DFT results

surface reaction SiHCl₃* → SiHCl₂* + Cl* over Si-terminated Mo₃Si(110) with a preadsorbed Cl density of 8.9 per nm², periodic surface cell of 1.35 square nanometres | rev-vdW-DF2 (remark: the saddle has no imaginary mode on a rigid slab; the surface itself rearranges; the layer rearranges into a higher form than its reference, and a lower one may exist; DFT didn't follow the whole path; the saddle is mainly another motion than the bond's breaking) | Cl-Si distance in the transition state (breaking bond): 3.21 Å | net Bader charge on the adsorbate in the transition state: -0.76 e | zero-point correction to the forward barrier: -0.04 eV
the reaction SiH2Cl2* → SiH2Cl* + Cl* on Ni/Si-terminated NiSi(111) precovered with 1.3 iPr-amd per nm², 1.54 nm² cell, iPr-amd: N,N'-diisopropylacetamidinate | rev-vdW-DF2 | Cl-Si distance in the transition state (breaking bond): 2.26 Å | magnitude of the transition state's imaginary frequency (rigid slab): 90 cm-1 | net Bader charge on the adsorbate in the transition state: -0.39 e | zero-point correction to the forward barrier: -0.05 eV